Simulation summary

When the reaction Mo(N(CH3)2)4* → Mo(N(CH3)2)3* + N(CH3)2* on Mo(110) is calculated with rev-vdW-DF2 (remark: this method puts whole depositions too far uphill), the reaction energy with each species adsorbed separately is -1.55 eV.
We ran r2SCAN+rVV10//rev-vdW-DF2 on the reaction Ru(C2H5)Cp(CO)2* → Ru(C2H4)Cp(CO)2* + H* on Ru(0001) (remark: this method puts whole depositions too far uphill) and found that its reaction energy with each species adsorbed separately is -1.67 eV.